| compound | space group | case | functional | EA [eV] |
|---|---|---|---|---|
| α-FeP4 (010) | - | terminated by 2 P over Fe, 2 P, 2 P, Fe, 2 P, 2 P and Fe, from the bulk band edges | hybrid DFT (HSE06) | 3.62 |
| tetragonal BaYFe2O5 (103) | P4/mmm | terminated by O over Fe, O, YO0.5 (out of YO) and O, from the bulk band edges | hybrid DFT (HSE06) | 2.93 |
| hexagonal GeSb2Te4 (10-110) | - | terminated by Te over Sb, from the bulk band edges | hybrid DFT (HSE06) | 3.99 |
| monoclinic Cu2Ga2TeS3 (11-1) | C2 | terminated by CuGaTeS over Ga, from the bulk band edges | hybrid DFT (HSE06) | 4.08 |